NiAuAg6In4 (Cm) (+2% biaxial strain in the (010) plane) was studied in PBEsol, where its mean atomic volume equals 18.0 Å^3/atom.